Calculated properties

Crystal	Space group	Theory	Photon energy at which the interband ε2 reaches 1 for the best-conducting or the mean polarization [eV]	Lowest plasmon energy (best-conducting or mean polarization) [eV]
Ca2TaON2	P-3m1	r2SCAN+rVV10, for the best-conducting or the mean polarisation	1.50	1.65
SrAuO2	P4/mmm	r2SCAN+rVV10, for the best-conducting or the mean polarisation	2.39	2.28
Cs5Ag3Cl4	P-3m1	r2SCAN, for the best-conducting or the mean polarisation	0.52	2.18
Sr5Cu6ThO12	C2/m	r2SCAN+rVV10, for the best-conducting or the mean polarisation	1.89	1.94